First-principles data

| compound | system | functional | remark | result |
|---|---|---|---|---|
| Mg-substituted m-phase Hf0.5Zr0.5O2 (P21/c) with a Mg cation fraction of 3.12% and a compensating O-vacancy fraction of 1.56% | clamped to the polar phase's (111) plane at +2% biaxial strain, in its own lowest orientation, one quasi-random Zr16Hf15MgO63 cell | r²SCAN+rVV10 | - | average volume per cation 33.56 Å3; mean biaxial stress (tension positive) -1.8 GPa |
| non-polar orthorhombic (Pbcn) HfO2 with Y on 6.25% of the cation sites, compensating vacancies on 1.56% of the O sites and uncompensated vacancies on 1.56% of the O sites | stress-free, one quasi-random Hf30Y2O62 cell | r²SCAN+rVV10 | an electronic state is unsure | average volume per cation 36.49 Å3 |
| Zn-doped polar orthorhombic ZrO2 (Pca2₁) with Zn on 9.38% of cation sites and charge-compensating vacancies on 4.69% of O sites | stress-free, one quasi-random Zr29Zn3O61 cell | r²SCAN+rVV10 | - | average volume per cation 33.81 Å3; average polar distortion amplitude per anion, measured from the fluorite positions 0.208 Å |
| P42/nmc HfO2 containing 12.5 cation% La, 6.25 cation% Ti and compensating vacancies on 3.12% of O sites | stress-free, one quasi-random Hf26La4Ti2O62 cell | r²SCAN+rVV10 | the tetragonal cell is distorted, and is tetragonal only on average | average volume per cation 34.10 Å3 |
| wurtzite AlN with 25% Mg and 12.5% Ta on the cation sublattice | (0001) film at -2% biaxial strain, one quasi-random Al30Mg12Ta6N48 cell, lowest unconstrained path found for polarization reversal in 48 formula units | r²SCAN+rVV10 | - | transition-state cell volume normalised by the number of cation sites 22.63 Å3; axial ratio c/a of the saddle-point configuration 1.667; calculated bandgap (at the transition state) 2.0 eV |
| gadolinium-doped wurtzite Al0.67Sc0.33N (16.7% of cation sites) | stress-free, one quasi-random Al24Sc16Gd8N48 cell, uniform polarization reversal through the layered hexagonal structure | r²SCAN+rVV10 | 4f levels left out | transition-state cell volume normalised by the number of cation sites 24.57 Å3; axial ratio c/a of the saddle-point configuration 1.276; calculated bandgap (at the transition state) 1.2 eV |
| t-phase ZrO2 (space group P42/nmc) | clamped to the polar phase's (011) plane at -1% biaxial strain, in its own lowest orientation | r²SCAN+rVV10 | - | average volume per cation 33.51 Å3; mean biaxial stress (tension positive) -1.2 GPa |
| zinc blende GaN with Mg on 25% of the cation sites and Zr on 25% of the cation sites | stress-free, one quasi-random Ga24Mg12Zr12N48 cell | r²SCAN+rVV10 | - | average volume per cation 25.40 Å3 |
| layer-ordered wurtzite GaN with Sc on 50% of cation sites, all in every second (0001) cation layer | stress-free, Ga24Sc24N48 cell, lowest unconstrained path found for polarization reversal in 48 formula units | r²SCAN+rVV10 | - | transition-state cell volume normalised by the number of cation sites 26.00 Å3; axial ratio c/a of the saddle-point configuration 1.568; calculated bandgap (at the transition state) 2.3 eV |
| layered hexagonal AlN doped with 8.33 cat% Gd, held flat | clamped to the wurtzite phase's (0001) plane at -1% biaxial strain, one quasi-random Al44Gd4N48 cell | r²SCAN+rVV10 | - | average volume per cation 19.74 Å3; ratio of the c to the a lattice parameter 1.477; mean biaxial stress (tension positive) -36.3 GPa |
| lanthanum-doped wurtzite Al0.75Sc0.25N (16.7% of cation sites) | (0001) film at +3% biaxial strain, one quasi-random Al28Sc12La8N48 cell, uniform polarization reversal through the layered hexagonal structure | r²SCAN+rVV10 | - | transition-state cell volume normalised by the number of cation sites 24.42 Å3; axial ratio c/a of the saddle-point configuration 1.356; calculated bandgap (at the transition state) 1.6 eV |
| zb-GaN:Ca,Ge with Ca on 16.7% and Ge on 16.7% of cation sites | stress-free, one quasi-random Ga32Ca8Ge8N48 cell | r²SCAN+rVV10 | - | average volume per cation 24.33 Å3 |
| w-AlN:In with In at 16.7% of cation sites, filling adjacent (0001) cation layers successively | stress-free, Al40In8N48 cell | r²SCAN+rVV10 | - | average volume per cation 22.31 Å3; ratio of the c to the a lattice parameter 1.619; internal parameter u averaged over the cell 0.3777 |
| (Zn, Ta) co-doped layered hexagonal GaN with 8.33% Zn and 4.17% Ta on the cation sites, layers held flat | stress-free, one quasi-random Ga42Zn4Ta2N48 cell | r²SCAN+rVV10 | - | average volume per cation 22.50 Å3; ratio of the c to the a lattice parameter 1.425 |
| monoclinic (P21/c) Hf0.5Zr0.5O2 with Y on 6.25% of the cation sites and compensating vacancies on 1.56% of the O sites | clamped to the polar phase's (001) plane at +3% biaxial strain, in its own lowest orientation, one quasi-random Hf15Zr15Y2O63 cell | r²SCAN+rVV10 | - | average volume per cation 35.65 Å3; mean biaxial stress (tension positive) 3.8 GPa |
| lutetium-doped wurtzite GaN (25% of cation sites) | stress-free, one quasi-random Ga36Lu12N48 cell, uniform polarization reversal through the layered hexagonal structure | r²SCAN+rVV10 | - | transition-state cell volume normalised by the number of cation sites 24.20 Å3; axial ratio c/a of the saddle-point configuration 1.354; calculated bandgap (at the transition state) 1.5 eV |
| antipolar orthorhombic (Pbca) HfO2 with Al on 12.5% of the cation sites and compensating vacancies on 3.12% of the O sites, with the dopants clustered on neighbouring sites | stress-free, Hf28Al4O62 cell | r²SCAN+rVV10 | - | average volume per cation 31.97 Å3 |
| polar orthorhombic (Pca21) HfO2 with Al on 3.12% of the cation sites, Sc on 3.12% of the cation sites and compensating vacancies on 1.56% of the O sites | stress-free, one quasi-random Hf30AlScO63 cell, uniform polarization reversal through the tetragonal structure | r²SCAN+rVV10 | - | transition-state cell volume normalised by the number of cation sites 33.12 Å3; calculated bandgap (at the transition state) 4.7 eV |
| Ba-doped polar orthorhombic Hf0.5Zr0.5O2 (Pca2₁) with Ba on 3.12% of cation sites and charge-compensating vacancies on 1.56% of O sites | (001) film at -3% biaxial strain, one quasi-random Zr16Hf15BaO63 cell | r²SCAN+rVV10 | - | average volume per cation 32.49 Å3; average polar distortion amplitude per anion, measured from the fluorite positions 0.315 Å; mean biaxial stress (tension positive) -14.4 GPa |
| wurtzite GaN with Y on 50% of the cation sites | stress-free, one quasi-random Ga24Y24N48 cell, lowest unconstrained path found for polarization reversal in 48 formula units | r²SCAN+rVV10 | - | transition-state cell volume normalised by the number of cation sites 28.81 Å3; axial ratio c/a of the saddle-point configuration 1.441; calculated bandgap (at the transition state) 2.0 eV |
| tetragonal (P42/nmc) HfO2 with Bi on 12.5% of the cation sites and compensating vacancies on 3.12% of the O sites | stress-free, one quasi-random Hf28Bi4O62 cell | r²SCAN+rVV10 | the tetragonal cell is distorted, and is tetragonal only on average | average volume per cation 33.94 Å3 |